{"formula": "m-HfO2", "case": "nitrogen-on-oxygen substitution (N_O), O site, CN = 3 (Hf), d_avg = 2.08 Å, M = 1 μB (q = +6), 0 μB (q = +5), metastable at q = +5", "xc": "HISS", "remark": "it has rearranged away from the named sites; an unsure charge correction; other motions may carry the capture; such barriers missed their lab check, and real ones can be far lower", "non-radiative electron-capture barrier by Marcus theory, starting from charge state +6 [eV]": 1.86}
{"formula": "short-circuited metal-ferroelectric-metal capacitor of P4mm BaTiO3(001) with SrO-terminated SrIrO3(001) as the metal", "case": "17 cation planes thick, ending in TiO2, cubic perovskite SrIrO3 strained to fit the film, abrupt single-domain model, planes counted from the interface that the polarization points away from", "xc": "r2SCAN+rVV10", "remark": "not checked against measurements", "layer-averaged cation Bader charge (cation layer 13) [e]": 2.30, "layer-averaged cation Bader charge (cation layer 14) [e]": 1.56, "layer-averaged cation Bader charge (cation layer 15) [e]": 2.30, "layer-averaged cation Bader charge (cation layer 16) [e]": 1.56, "layer-averaged cation Bader charge (cation layer 17) [e]": 2.29}
{"formula": "alpha-quartz SiO2", "case": "nitrogen interstitial defect (N_i), charge -2, spin 1/2, about C1 symmetry, nucleus: O with 2 Si at 1.60 Å, 2.87 Å from the atom with the most spin", "xc": "r2SCAN on HSE06 geometries", "remark": "this charge is never the stable one; in a test radical the isotropic part was over 25% off the all-electron value", "¹⁷O A_iso [MHz]": -4.14, "¹⁷O anisotropic hfi parameter (A∥ − a)/2 [MHz]": -1.43}
{"formula": "low-density amorphous InGaZnO4 (5.53 g/cm³)", "case": "In atom (bonded to 5 O; 3.79 Å from the defect) at an O vacancy holding two H (charge 0; as two H on metals; the missing O was bonded to 1 Ga and 2 Zn; nearest metals Zn at 1.7 Å, Ga at 2.2 Å, Zn at 2.6 Å, Zn at 3.3 Å and Ga at 3.7 Å)", "xc": "DFT (r2SCAN)", "remark": "such values missed their lab check, which had only other elements; a learned potential made the glass; includes a lasting rearrangement of the glass", "QCC C_Q for In-115 [MHz]": -186, "quadrupolar asymmetry parameter ηQ": 0.46}
{"formula": "3C-SiC", "sg": "F-43m", "case": "Cd on Si's site, charge +1, 3 unpaired electrons, no free-carrier scattering, 1e20 defects/cm³", "xc": "HSE06 (partly with r2SCAN force constants) + T-matrix and Boltzmann transport", "remark": "the same calculation in r2SCAN missed its lab check on dopants that give free carriers; the defect's scattering is probably a little low; leaves out scattering by the defect's spin or reorientation; may not be converged in the phonon mesh; from a small supercell, whose images affect the defect strongly", "lattice thermal conductivity κL at 300 K including only the force-constant perturbation of the defect [W/mK]": 272}
{"formula": "amorphous multicomponent oxide with In, Ga and Zn cations in a mole ratio of 5:1:6", "case": "O atom (bonded to 1 In and 3 Zn at 1.88 to 2.26 Å), quenched structure 1, no defects", "xc": "HSE06 on r2SCAN geometries", "remark": "such values missed their lab check; a learned potential made the glass", "¹⁷O C_Q [MHz]": -2.30}
{"formula": "wurtzite-type AlN with scandium substituted on 27.1% of the cation sites", "case": "(0001) thin film under -1% biaxial strain, one quasirandom Al35Sc13N48 supercell", "xc": "r2SCAN+rVV10", "remark": "this method missed its lab check", "basal-plane high-frequency permittivity ε∞,11, 3 ∥ c": 4.82, "out-of-plane optical dielectric constant (parallel to c)": 5.03}
{"formula": "Al3Sc", "sg": "Pm-3m", "case": "lanthanum diffusion by exchange with a vacancy, replacing aluminum, with an aluminum-site vacancy as its partner", "xc": "optB86b-vdW on r2SCAN geometries", "remark": "not checked against measurements", "vacancy–solute binding energy, positive for attraction [eV]": 1.41}
{"formula": "cyclo[C(CH2CH3)(SiI3)CHCHCHCH]* on Si-terminated CoSi2(111)", "xc": "detailed balance with unit sticking on rev-vdW-DF2", "remark": "this method missed its lab check on binding energies", "log10 k_des (s⁻¹) at 200 °C": 10.6, "log10 k_des (s⁻¹) at 300 °C": 11.9, "log10 k_des (s⁻¹) at 400 °C": 12.8}
{"formula": "SiCl2CH3 adsorbed on the W(110) surface", "xc": "rev-vdW-DF2", "remark": "this method missed its lab check", "formation energy with CH4(g), SiH4(g), HCl(g) and H2(g) as reference species [eV]": -3.46}
{"formula": "Ge4Se3S", "sg": "P-1", "case": "chlorine-on-sulfur substitution (Cl_S), atomically ordered alloy", "xc": "r2SCAN+rVV10 with HSE06 band edges", "remark": "a further charge may be stable; this method missed its lab check", "highest thermodynamically stable charge state [e]": 1, "lower limit of the stable charge states [e]": 0.00}
{"formula": "amorphous multicomponent oxide with In, Ga and Zn cations in a mole ratio of 4:2:3", "case": "Zn atom (neighbours O at 1.93, 1.95, 2.02 and 2.05 Å; nearest metal In at 3.04 Å; 2.35 Å from the defect) at interstitial H (charge +1; as a hydroxyl; nearest metals Zn at 2.4 Å, Zn at 2.5 Å, Ga at 2.6 Å, In at 2.7 Å and In at 2.8 Å)", "xc": "HSE06 ΔSCF on r2SCAN geometries", "remark": "not checked against measurements; a learned potential made the glass; without the cell's charged background, about 0.2 eV higher per unit of positive charge", "EB(Zn 2p) − ⟨EB(Zn 2p, defect-free film)⟩ [eV]": 0.28}